compound	space group	system	functional	remark	result	experiment
PtLaBN	P4/nmm	Y_La, substitution level 1/8	TM	doubtful: it includes the strain energy of another functional's geometry	substitution energy E_sub -0.06 eV	-
In8P3As4Sb	R3m	neutral P vacancy (site 1 of 3), 48-atom cell	r²SCAN+rVV10	doubtful	net spin magnetisation per cell 0.000 μ_B; maximum spin magnetic moment on a single atom 0.000 μ_B	-
Cu₃Mg₃Ca	P6₃/m	(0001) surface plane, 4.2 Å thick	SevenNet-0 (machine-learned potential)	-	surface energy per unit area 0.65 J m⁻²	-
Zn₂CdMgO₄	I4̄	P_O, substitution level 1/16	SOGGA	doubtful: it includes the strain energy of another functional's geometry	substitution energy E_sub 4.79 eV	-
Pt₃SnS₄Se₄	P3̄m1	Cl_S (site 1 of 2), substitution level 1/16	r²SCAN+D3(BJ)	-	lattice parameter a 3.663 Å; lattice constant c 21.71 Å; average nearest-neighbor distance at the 3-coordinate dopant site 2.563 Å; per-atom volume change ΔV/V_0 0.652 %	-
Sn₂GeSi₅	P3m1	Si_Ge[0] (site 2 of 2), 64-atom supercell, elemental reference states	r2SCAN meta-GGA	-	formation enthalpy 0.06 eV	-
In₈Ge₂Sb₄SeS	Amm2	-	r²SCAN+D3(BJ)-ATM	-	V/N 31.6 Å3/atom	-
InPt₆W	P4/mmm	-	r2SCAN meta-GGA	-	density of electronic states g(E) within roughly 0.4 eV on either side of the Fermi level 0.612 states/eV per atom	-
Cu3Au-type Pt₃Ti	-	Ru_Ti, substitution level 1/8	GGA-PBEsol	doubtful	density of electronic states g(E) within roughly 0.4 eV on either side of the Fermi level 0.649 states/eV per atom	-
Ca₂CsO₆I	R3	-	r2SCAN meta-GGA	-	D_calc 4.481 g/cc; mean nearest-neighbour distance 2.061 Å; lattice parameter a 5.892 Å; lattice constant c 16.12 Å; mean bond length at the Ca site for 6-fold coordination 2.423 Å	-
Cu₂MgGeSe₄	I4̄2m	(100) surface plane, 5.7 Å thick	r2SCAN meta-GGA	-	valence band maximum below the vacuum level 5.56 eV	-
Hf2FeCu	Fm-3m	(110) surface, 6.7 Å film	r2SCAN meta-GGA	-	density of electronic states g(E) within roughly 0.2 eV on either side of the Fermi level 0.655 states/eV per atom; spin polarization around the Fermi energy -12.25 %; maximum spin magnetic moment on a single atom 1.823 μ_B	-
Al₅MoTi₂	P4/mmm	Mo_Ti[0] (site 2 of 2), 32-atom supercell, elemental reference states	DFT-LDA	doubtful: it includes the strain energy of another functional's geometry	formation enthalpy 0.51 eV	-
Ir₂Cr₂C	C2/m	-	GGA-PBEsol	-	density of electronic states g(E) within roughly 0.4 eV on either side of the Fermi level 0.790 states/eV per atom	-
V₂CaO₅	Pmmn	Ta_V, substitution level 1/8	BEEF-vdW	doubtful: the moment doesn't fit the electron count, so bands are partly filled on this k-mesh	net spin magnetisation per cell 1.148 μ_B; maximum spin magnetic moment on a single atom 1.207 μ_B	-
WTa₂Hf₂C₅	R3̄m	-	r²SCAN+SOC	-	density of electronic states g(E) within roughly 0.4 eV on either side of the Fermi level 0.284 states/eV per atom	-
MgYPd4Pb2	C2/m	-	r2SCAN meta-GGA	-	density of electronic states g(E) within roughly 0.4 eV on either side of the Fermi level 0.408 states/eV per atom	-
ZrSiTe	P4/nmm	sheet, 2 monolayers	rev-vdW-DF2	-	calculated band gap E_g 0.00 eV	-
SnAg₃Ba	I4mm	-	GGA-PBEsol	-	density of electronic states g(E) within roughly 0.2 eV on either side of the Fermi level 0.412 states/eV per atom	-
SnZrHf₂Se₈	P3m1	Al_Sn, substitution level 1/4	PET-OMat-S+D3(BJ) (machine-learned potential)	-	substitution energy E_sub -0.54 eV	-
Mo2V2S3Se5	Pm	-	MVS	doubtful: a missing or small moment may come from starting with too little spin, or none	density of electronic states g(E) within roughly 0.4 eV on either side of the Fermi level 0.490 states/eV per atom	-
RhBa₃C₃N₃	P6₃/m	-	HSE06 hybrid DFT	-	calculated lowest direct band-gap energy E_dir 1.541 eV	-
CeOBiS2	P4/nmm	-	HSE06 hybrid DFT	doubtful: it includes the strain energy of another functional's geometry	formation energy from the elements -1.92 eV/atom	-
Sn₂CdPbSe₂S₂	C2/m	-	r2SCAN meta-GGA	-	electron effective mass 0.22 m_e	-
Ga6PAs4Sb	Cm	-	r²SCAN+rVV10	-	calculated maximum gap around the Fermi energy 0.530 eV; calculated energy separation between the highest filled and lowest empty states 0.530 eV	-
NiIrCr	-	(010) film, around 8 Å in thickness, indices relative to the ordered structure's axes	GGA-PBEsol	-	electron work function 5.31 eV	-
As₂O₃	C2	sheet, 3 monolayers	HSE06+D3	-	calculated lowest direct band-gap energy E_dir 5.291 eV	bulk As2O3 (monoclinic, P21/c): band gap = 4.0 eV
Hg₅CdS₂Se₂Te₂	C2	-	r2SCAN meta-GGA	-	D_calc 7.298 g/cc; mean nearest-neighbour distance 2.659 Å; lattice parameter a 6.247 Å; lattice constant b 18.57 Å; lattice constant c 6.248 Å; conventional unit cell angle β 90.04 °	-
Au₂Mg₄Ca	P4₂/mnm	Mg_Au[0], 28 atoms/cell	rev-vdW-DF2	-	density of electronic states g(E) within roughly 0.4 eV on either side of the Fermi level 0.428 states/eV per atom	-
orthorhombic ZnGeN2	Pna21	B substituting for Ge, 1 in 8	r2SCAN meta-GGA	-	lattice parameter a 5.362 Å; lattice constant b 6.354 Å; lattice constant c 5.138 Å; average nearest-neighbor distance at the 4-coordinate dopant site 1.624 Å; per-atom volume change ΔV/V_0 -3.587 %	-
MoTa₂Zr₂C₅	C2/m	P_C (next to 6 Ta), substitution level 1/15	r2SCAN meta-GGA	-	density of electronic states g(E) within roughly 0.4 eV on either side of the Fermi level 0.249 states/eV per atom	-
Sn₂ZrSSe₅	Cm	sheet, 2 monolayers	HSE12s	doubtful	electron affinity 5.52 eV	-